Computed values

crystal; symmetry; case; method; remark; result
polar orthorhombic hafnium dioxide; #29; defect pair of a Si substitutional on Hf and a Sc substitutional on Hf (Si_Hf–Sc_Hf), charge -2, spin 1/2, about C1 symmetry, nucleus: O with 3 Hf at 2.08 to 2.14 Å, 2.65 Å from the atom with the most spin; HSE06; the electron may be partly the host's own; "isotropic ¹⁷O hyperfine coupling a -45.8 MHz; axial ¹⁷O hyperfine coupling b (A∥ = a + 2b) -4.64 MHz; quadrupole coupling eQVzz/h of ¹⁷O -1.34 MHz; field-gradient asymmetry η 0.74; net spin on the atom (in its Voronoi cell) 0.050 electrons; net s spin on the atom (in its PAW sphere) 0.005 electrons"
alpha-Al2O3; R-3c; Y on Al's site next to interstitial O, charge +2, spin 1, about C1 symmetry, nucleus: O with 1 O at 1.38 Å, 1 Al at 1.81 Å and 1 Y at 2.37 Å, part of the defect, 3.97 Å from the atom with the most spin; HSE06; -; "isotropic ¹⁷O hyperfine coupling a -63.2 MHz; axial ¹⁷O hyperfine coupling b (A∥ = a + 2b) -25.7 MHz; quadrupole coupling eQVzz/h of ¹⁷O -17.2 MHz; field-gradient asymmetry η 0.71; net spin on the atom (in its Voronoi cell) 0.284 electrons; net s spin on the atom (in its PAW sphere) 0.016 electrons"
monoclinic ZrO2; P21/c; Pd on Zr's site, charge -3, spin 1/2, about C1 symmetry, nucleus: O with 4 Zr at 2.10 to 2.31 Å, 4.59 Å from the atom with the most spin; r2SCAN on HSE06 geometries; in a test radical the isotropic part was over 25% off the all-electron value; "isotropic ¹⁷O hyperfine coupling a -3.70 MHz; axial ¹⁷O hyperfine coupling b (A∥ = a + 2b) -0.98 MHz"
HfZrO4; Pc; Ga on Hf's site next to Ga on Hf's site, polar orthorhombic phase, Hf and Zr in alternate (001) planes, charge -1, spin 1/2, about C1 symmetry, nucleus: O with 1 Ga at 1.90 Å and 1 Zr at 2.19 Å, with the most spin; DD-PBE0 on HSE06 geometries; this charge is never the stable one; "isotropic ¹⁷O hyperfine coupling a -41.6 MHz; axial ¹⁷O hyperfine coupling b (A∥ = a + 2b) -108 MHz; quadrupole coupling eQVzz/h of ¹⁷O -11.0 MHz; net spin on the atom (in its Voronoi cell) 0.690 electrons"
zircon-type hafnium orthosilicate; -; defect pair of a Si-on-Hf antisite and a N substitutional on O (Si_Hf–N_O), charge -2, spin 1/2, about C1 symmetry, nucleus: O with 2 Si at 1.64 to 1.77 Å and 1 Hf at 2.31 Å, 1.77 Å from the atom with the most spin; PBEsol on HSE06 geometries; -; "isotropic ¹⁷O hyperfine coupling a -83.4 MHz; axial ¹⁷O hyperfine coupling b (A∥ = a + 2b) -7.03 MHz; quadrupole coupling eQVzz/h of ¹⁷O -4.26 MHz; net spin on the atom (in its Voronoi cell) 0.052 electrons"
magnesia; -; defect pair of a N substitutional on O and a Ga substitutional on Mg (N_O–Ga_Mg), charge -1, spin 1/2, about C4v symmetry, nucleus: O with 6 Mg at 2.08 to 2.14 Å, 4.91 Å from the atom with the most spin, mean of 4 alike; HSE06; this charge is never the stable one; "isotropic ¹⁷O hyperfine coupling a -6.11 MHz; axial ¹⁷O hyperfine coupling b (A∥ = a + 2b) -0.25 MHz; quadrupole coupling eQVzz/h of ¹⁷O 0.36 MHz; field-gradient asymmetry η 0.18; net spin on the atom (in its Voronoi cell) 0.002 electrons; net s spin on the atom (in its PAW sphere) 0.001 electrons"
alpha-quartz silicon dioxide; -; defect pair of a Na interstitial and a C substitutional on O (Na_i–C_O), charge 0, spin 1/2, about C1 symmetry, nucleus: O with 2 Si at 1.61 to 1.62 Å, 2.8 Å from the atom with the most spin; DD-PBE0 on HSE06 geometries; -; "isotropic ¹⁷O hyperfine coupling a -10.4 MHz; axial ¹⁷O hyperfine coupling b (A∥ = a + 2b) -3.38 MHz; quadrupole coupling eQVzz/h of ¹⁷O -5.33 MHz; net spin on the atom (in its Voronoi cell) 0.020 electrons"
monoclinic gallia; -; defect pair of a Ge substitutional on Ga and a Fe substitutional on Ga (Ge_Ga–Fe_Ga), charge +1, spin 5/2, on the Ga site with 4 O at a mean 1.84 Å and the Ga site with 6 O at a mean 2.00 Å, about C1 symmetry, nucleus: O with 2 Ga at 1.84 Å and 1 Fe at 1.96 Å, 1.96 Å from the atom with the most spin; HSE06; -; "isotropic ¹⁷O hyperfine coupling a -15.7 MHz; axial ¹⁷O hyperfine coupling b (A∥ = a + 2b) -1.98 MHz; quadrupole coupling eQVzz/h of ¹⁷O 5.80 MHz; field-gradient asymmetry η 0.17; net spin on the atom (in its Voronoi cell) 0.110 electrons; net s spin on the atom (in its PAW sphere) 0.009 electrons"